DFT results

crystal & case & theory & remark & +2/0 trap level above the valence band edge of amorphous In2O3 [eV] \\
\hline
interstitial O near the interface of amorphous HfO2 on amorphous In2O3 & 1.0 Å into the amorphous In2O3 from interface 1, bonded to 1 Hf + 2 In at charge +2, bonded to 2 Hf + 2 In at charge -2 & r2SCAN & one site in one model; the glass itself may hold the carrier; the defect moves or rebonds away from this site; not converged with the cell's size; the same calculation in HSE06 missed its lab check & 0.44 \\